{"formula": "the gas-phase reaction GaH2(OH) → GaH + H2O", "xc": "ωB97M(2)//PBE0-D3(BJ)", "remark": "not checked against measurements", "ΔH(298 K) of reaction [kJ/mol]": 130.7}
{"formula": "ligand-exchange channel of the gas-phase RhCl(CO)₂ + SiH₃N(CH₃)₂ reaction leading to Rh(N(CH₃)₂)(CO)₂ + SiH₃Cl", "xc": "r2SCAN-D4//ωB97X-D3(BJ)", "remark": "not checked against measurements", "molar reaction enthalpy ΔrH at T = 298 K [kJ/mol]": 6.8}
{"formula": "gas-phase reaction In(NHMe)3 → InH(NHMe)2 + HN=CH2", "xc": "r2SCAN-D4//PBE0-D3(BJ)", "remark": "not checked against measurements", "ΔH(298 K) of reaction [kJ/mol]": 97.8}
{"formula": "reaction of NbBr₅ with CH₃OH to form Nb(CH₃O)Br₄ and HBr in the gas phase", "xc": "PBE0-D3(BJ)//ωB97X-D3(BJ)", "remark": "the same calculation in ωB97M-V missed its lab check on transition metals' reaction enthalpies", "molar reaction enthalpy ΔrH at T = 298 K [kJ/mol]": -33.5}
{"formula": "gas-phase reaction TeH(nPr) → Te + C3H8", "xc": "r2SCAN-D4//PBE0-D3(BJ)", "remark": "not checked against measurements; spin-orbit coupling is treated only roughly", "ΔH(298 K) of reaction [kJ/mol]": 70.2}
{"formula": "vapor-phase ligand metathesis of Zn(C₂H₅)₂ with Al(CH₃)₃ giving Zn(C₂H₅)(CH₃) and Al(C₂H₅)(CH₃)₂", "xc": "CCSD(T)//ωB97X-D3(BJ)", "remark": "not checked against measurements", "molar reaction enthalpy ΔrH at T = 298 K [kJ/mol]": -0.9}
{"formula": "vapor-phase ligand metathesis of AlH(CH₃)₂ with Si₂H₆ giving AlH₂(CH₃) and CH₃SiH₂SiH₃", "xc": "PW6B95-D3(BJ)//ωB97X-D3(BJ)", "remark": "not checked against measurements", "molar reaction enthalpy ΔrH at T = 298 K [kJ/mol]": 5.5}
{"formula": "gas-phase reaction AlCpI2 → AlCp + I2", "xc": "r2SCAN-D4//PBE0-D3(BJ)", "remark": "not checked against measurements", "enthalpy change for the reaction at 298 K [kJ/mol]": 317.8}
{"formula": "the gas-phase ligand exchange IrF6 + SiH2I2 → IrF5I + SiH2FI", "xc": "PBE0-D3(BJ)//ωB97X-D3(BJ)", "remark": "not checked against measurements; strong spin-orbit coupling is left out", "molar reaction enthalpy ΔrH at T = 298 K [kJ/mol]": -118.0}
{"formula": "gas-phase reaction BeEt2 → BeHEt + C2H4", "xc": "ωB97M-V//PBE0-D3(BJ)", "remark": "not checked against measurements", "ΔH(298 K) of reaction [kJ/mol]": 124.2, "Gibbs free energy of reaction at 298 K and 1 bar [kJ/mol]": 82, "Gibbs free energy of reaction at 500 K and 1 bar [kJ/mol]": 52, "Gibbs free energy of reaction at 700 K and 1 bar [kJ/mol]": 22}
{"formula": "gas-phase reaction Ta(NEt)(OiPr)3 → Ta(NEt)(OH)(OiPr)2 + propene", "xc": "r2SCAN-D4//PBE0-D3(BJ)", "remark": "not checked against measurements", "ΔH(298 K) of reaction [kJ/mol]": 76.5}
{"formula": "gas-phase reaction B(NiPr2)3 → BH(NiPr2)2 + iPrN=CMe2", "xc": "ωB97M-V//PBE0-D3(BJ)", "remark": "not checked against measurements", "ΔH(298 K) of reaction [kJ/mol]": 90.6, "Gibbs free energy of reaction at 298 K and 1 bar [kJ/mol]": 17, "Gibbs free energy of reaction at 500 K and 1 bar [kJ/mol]": -33, "Gibbs free energy of reaction at 700 K and 1 bar [kJ/mol]": -82}
{"formula": "the gas-phase reaction AlH2(Me-amd) → AlH2(CH3) + CH3NCNCH3", "case": "Me-amd: N,N'-dimethylacetamidinate", "xc": "r2SCAN+rVV10//PBE0-D3(BJ)", "remark": "not checked against measurements", "enthalpy change for the reaction at 298 K [kJ/mol]": 274.1}
{"formula": "gas-phase reaction Si(OEt)4 + HF → SiF(OEt)3 + EtOH", "xc": "CCSD(T)//PBE0-D3(BJ)", "remark": "not checked against measurements", "ΔH(298 K) of reaction [kJ/mol]": -32.6}
{"formula": "gas-phase reaction BiH2(iBu) → BiH + isobutane", "xc": "CCSD(T)//PBE0-D3(BJ)", "remark": "not checked against measurements; spin-orbit coupling is treated only roughly", "ΔH(298 K) of reaction [kJ/mol]": -22.9}
{"formula": "gas-phase reaction AsH2(OtBu) → AsH + tBuOH", "xc": "r2SCAN-D4//PBE0-D3(BJ)", "remark": "not checked against measurements", "ΔH(298 K) of reaction [kJ/mol]": 124.6}
{"formula": "gas-phase reaction CH2CHNH2 → CH2CHNH + H", "xc": "r2SCAN+rVV10//PBE0-D3(BJ)", "enthalpy change for the reaction at 298 K [kJ/mol]": 351.2}
{"formula": "gas-phase reaction SiI3OC(CH3)(CHC(CH3)(O)) → CH3C(O)CHCCH2 + SiI3OH", "xc": "r2SCAN-D4//PBE0-D3(BJ)", "remark": "not checked against measurements", "enthalpy change for the reaction at 298 K [kJ/mol]": 141.4}
{"formula": "reaction of BBr₃ with HCl to form BBr₂Cl and HBr in the gas phase", "xc": "PW6B95-D3(BJ)//ωB97X-D3(BJ)", "molar reaction enthalpy ΔrH at T = 298 K [kJ/mol]": -11.1}
{"formula": "vapor-phase ligand metathesis of RuCl₄ with BH₃ giving RuHCl₃ and BH₂Cl", "xc": "CCSD(T)//ωB97X-D3(BJ)", "remark": "not checked against measurements; a ground state's spin is unsure", "molar reaction enthalpy ΔrH at T = 298 K [kJ/mol]": -89.6}
{"formula": "the gas-phase reaction Ir(hfac)(CO)2 → Ir(CF3)(CO)2 + CF3C(O)CHCO", "case": "hfac: hexafluoroacetylacetonate", "xc": "RPBE//PBE0-D3(BJ)", "remark": "not checked against measurements", "enthalpy change for the reaction at 298 K [kJ/mol]": 202.7}
{"formula": "gas-phase reaction W(NEt2)5 → W(NHEt)(NEt2)4 + C2H4", "xc": "PBE0-D3(BJ)", "remark": "not checked against measurements", "ΔH(298 K) of reaction [kJ/mol]": 50.5, "reaction entropy at 298 K and 1 bar [J/(mol K)]": 184}
{"formula": "the gas-phase reaction Rh(acac)3 + H2 → RhH(acac)2 + Hacac", "case": "acac: acetylacetonato", "xc": "r2SCAN-D4//PBE0-D3(BJ)", "remark": "not checked against measurements", "ΔH(298 K) of reaction [kJ/mol]": 78.8}
{"formula": "the gas-phase reaction PdCp(allyl) + HF → Pd(allyl)F + CpH", "xc": "ωB97M(2)//PBE0-D3(BJ)", "remark": "not checked against measurements", "ΔH(298 K) of reaction [kJ/mol]": 121.5}
{"formula": "gas-phase reaction HfCp2(OiPr)2 → HfCp2(OH)(OiPr) + propene", "xc": "PBE0-D3(BJ)", "remark": "not checked against measurements", "ΔH(298 K) of reaction [kJ/mol]": 80.2, "reaction entropy at 298 K and 1 bar [J/(mol K)]": 193}
{"formula": "gas-phase reaction Si(CH3)3(NHSi(CH3)3) + cyclo[NHSiH2NHSiH2] → Si(CH3)3(cyclo[NSiH2NHSiH2]) + Si(CH3)3(NH2)", "case": "second reactant: a molecular model of a silazane ring of two Si; surface modeled: silicon nitride", "xc": "ωB97M-V//ωB97X-D3(BJ)", "remark": "not checked against measurements; a structure keeps a stray imaginary mode", "molar reaction enthalpy ΔrH at T = 298 K [kJ/mol]": -11.9, "Gibbs free energy of reaction at 100 °C and 1 bar [kJ/mol]": -23.6, "Gibbs free energy of reaction at 200 °C and 1 bar [kJ/mol]": -26.6, "Gibbs free energy of reaction at 300 °C and 1 bar [kJ/mol]": -29.5, "Gibbs free energy of reaction at 400 °C and 1 bar [kJ/mol]": -32.4}
{"formula": "gas-phase reaction B(OiPr)3 → BH(OiPr)2 + Me2CO", "xc": "ωB97M-V//PBE0-D3(BJ)", "remark": "not checked against measurements", "ΔH(298 K) of reaction [kJ/mol]": 174.4, "Gibbs free energy of reaction at 298 K and 1 bar [kJ/mol]": 113, "Gibbs free energy of reaction at 500 K and 1 bar [kJ/mol]": 70, "Gibbs free energy of reaction at 700 K and 1 bar [kJ/mol]": 27}
{"formula": "the gas-phase reaction BH2(NEtMe) → BH3 + MeN=CHMe", "xc": "ωB97M(2)//PBE0-D3(BJ)", "remark": "not checked against measurements", "ΔH(298 K) of reaction [kJ/mol]": 240.2}
{"formula": "reaction of Zn(C₂H₅)₂ with HCl to form Zn(C₂H₅)Cl and C₂H₆ in the gas phase", "xc": "CCSD(T)//ωB97X-D3(BJ)", "molar reaction enthalpy ΔrH at T = 298 K [kJ/mol]": -165.8}
{"formula": "gas-phase reaction MoCpH(CO)3 + H2 → MoH2(CO)3 + CpH", "xc": "r2SCAN-D4//PBE0-D3(BJ)", "remark": "not checked against measurements", "ΔH(298 K) of reaction [kJ/mol]": 312.2}
{"formula": "gas-phase reaction SiI3CH2CHCH2 → CH2CHCH2I + SiI2", "xc": "CCSD(T)//PBE0-D3(BJ)", "remark": "not checked against measurements", "enthalpy change for the reaction at 298 K [kJ/mol]": 261.5}
{"formula": "gas-phase reaction Ba(NMe2)2 → BaH(NMe2) + MeN=CH2", "xc": "ωB97M(2)//PBE0-D3(BJ)", "remark": "not checked against measurements", "ΔH(298 K) of reaction [kJ/mol]": 171.2}